formula & space group & case & theory & theoretical E$_{g}$ [eV] \\
\hline
B$_{4}$CO$_{4}$ & I$\bar{4}$ & pressure: 2.5 GPa & r²SCAN & 6.1 \\